Relaxed structures from a DFT study of Sn on Ga's site next to interstitial F in GaN (P63mc)

They can include metastable forms, forms that only their symmetry keeps from distorting, and reference structures, such as a clean host or a free molecule. Many lattices were held, and may come from another functional. Learned potentials proposed many of the starting structures, and made any amorphous part.

A supercell with the defect (1 F, 77 Ga, 78 N and 1 Sn atoms, charge +1, net moment 1 μB), relaxed in HSE06:
157
Lattice="11.1438 -2.7574 5.1846 -1.592 -8.2721 10.3692 6.3679 -5.5148 -10.3692" pbc="T T T"
N 7.956 -6.421 -8.418
Ga 6.368 -7.349 -7.778
N 12.721 -7.36 -5.829
N 6.367 -7.346 -5.824
N 9.548 -7.342 -5.838
N 4.757 -4.607 -5.787
Ga 6.377 -9.186 -5.212
Ga 4.766 -6.443 -5.181
Ga 7.964 -6.434 -5.187
Ga 11.138 -6.437 -5.181
N 9.589 -9.172 -3.28
N 6.379 -9.187 -3.239
N 12.739 -9.189 -3.237
N 15.912 -9.2 -3.231
N 4.765 -6.434 -3.23
N 7.968 -6.43 -3.235
N 11.143 -6.432 -3.23
N 3.178 -3.675 -3.219
N 6.366 -3.69 -3.202
Ga 4.719 -10.102 -2.763
Ga 8.026 -10.13 -2.712
Ga 11.153 -10.106 -2.595
Ga 14.319 -10.114 -2.596
Ga 9.557 -7.352 -2.598
Ga 12.723 -7.355 -2.589
Ga 6.369 -7.32 -2.643
Ga 4.767 -4.594 -2.583
Ga 7.963 -4.597 -2.578
Ga 15.861 -7.392 -2.537
N 8.061 -10.114 -0.786
N 4.668 -10.023 -0.839
N 6.435 -12.89 -0.672
N 11.158 -10.106 -0.642
N 14.324 -10.1 -0.65
N 3.172 -7.327 -0.649
N 6.372 -7.349 -0.647
N 9.555 -7.347 -0.643
N 12.732 -7.348 -0.637
N 4.778 -4.602 -0.633
N 7.958 -4.604 -0.63
N 11.146 -4.598 -0.635
N 3.193 -1.844 -0.632
Ga 6.398 -9.222 -0.473
Sn 4.782 -11.895 0.015
Ga 8.008 -11.91 0.018
Ga 11.15 -11.945 -0.001
Ga 14.303 -11.938 -0.045
Ga 9.572 -9.181 -0.018
Ga 12.737 -9.184 -0.001
Ga 4.768 -6.433 -0.001
Ga 7.973 -6.434 0.006
Ga 11.144 -6.431 0.004
Ga 14.317 -6.431 0.016
Ga 3.187 -3.681 0
Ga 6.369 -3.677 -0.001
Ga 9.552 -3.682 -0.009
Ga 1.61 -0.946 0.001
F 6.309 -10.532 0.896
N 14.283 -11.922 1.894
N 3.207 -9.204 1.936
N 9.534 -9.196 1.945
N 4.771 -6.415 1.948
N 9.556 -3.678 1.947
N 9.558 -14.712 1.953
N 8.004 -11.969 1.991
N 11.143 -11.945 1.954
N 12.726 -9.181 1.952
N 1.6 -6.437 1.952
N 7.968 -6.416 1.956
N 11.134 -6.435 1.958
N 3.178 -3.667 1.95
N 6.371 -3.676 1.953
N 4.716 -11.983 2.08
N 6.375 -9.103 2.52
Ga 6.395 -12.873 2.634
Ga 9.575 -12.886 2.611
Ga 12.727 -12.863 2.58
Ga 11.14 -10.107 2.588
Ga 14.312 -10.103 2.579
Ga 3.193 -7.356 2.588
Ga 9.546 -7.358 2.599
Ga 12.727 -7.348 2.596
Ga 1.593 -4.595 2.583
Ga 4.769 -4.575 2.583
Ga 7.967 -4.58 2.59
Ga 11.143 -4.597 2.589
Ga 3.185 -1.83 2.582
Ga 6.366 -1.841 2.586
Ga 4.731 -10.116 2.72
Ga 8.011 -10.143 2.685
Ga 6.369 -7.217 2.657
N 14.263 -15.654 4.519
N 12.724 -12.867 4.54
N 1.594 -10.112 4.546
N 11.144 -10.106 4.546
N 3.193 -7.365 4.536
N 12.731 -7.342 4.549
N 1.598 -4.596 4.538
N 4.779 -4.597 4.531
N 7.955 -4.602 4.545
N 11.144 -4.585 4.547
N 6.369 -12.864 4.573
N 9.557 -12.875 4.563
N 4.745 -10.129 4.644
N 7.989 -10.128 4.627
N 9.551 -7.353 4.553
N 6.366 -7.323 4.606
Ga 1.599 -6.445 5.147
Ga 3.199 -3.664 5.149
Ga 12.685 -14.7 5.188
Ga 4.765 -11.971 5.224
Ga 7.971 -11.964 5.222
Ga 11.135 -11.943 5.187
Ga 14.284 -11.901 5.161
Ga 3.165 -9.188 5.223
Ga 6.37 -9.194 5.197
Ga 9.567 -9.186 5.215
Ga 12.726 -9.175 5.182
Ga 4.759 -6.422 5.202
Ga 7.971 -6.431 5.209
Ga 11.142 -6.43 5.186
Ga 6.364 -3.681 5.182
Ga 9.536 -3.706 5.191
N 12.726 -14.709 7.139
N 11.151 -11.95 7.139
N 6.366 -9.195 7.15
N 1.606 -6.455 7.093
N 4.767 -6.428 7.147
N 11.145 -6.429 7.14
N 7.964 -11.957 7.166
N 3.177 -9.19 7.165
N 9.561 -9.188 7.161
N 7.963 -6.437 7.155
Ga 0.022 -7.362 7.725
Ga 9.559 -12.871 7.784
Ga 12.737 -12.87 7.777
Ga 1.59 -10.114 7.787
Ga 4.775 -10.115 7.78
Ga 7.96 -10.111 7.776
Ga 11.151 -10.115 7.774
Ga 3.187 -7.355 7.788
Ga 6.36 -7.357 7.768
Ga 9.557 -7.351 7.784
N 4.775 -10.115 9.733
N 7.954 -10.115 9.73
N 11.147 -10.12 9.723
N 3.194 -7.352 9.737
N 6.358 -7.358 9.716
N 9.551 -7.352 9.741
Ga 9.552 -9.207 10.337
Ga 11.144 -11.957 10.363
Ga 3.192 -9.189 10.37
Ga 6.363 -9.19 10.356
N 11.145 -11.958 12.318
N 6.362 -9.186 12.314
N 9.551 -9.211 12.302
Ga 7.942 -10.118 12.915
